DFT-PBEsol run on Ta2Nb2Si3Ge (space group Pm) finished: average distance d_avg from Nb to the 12 nearest atoms = 2.851 Å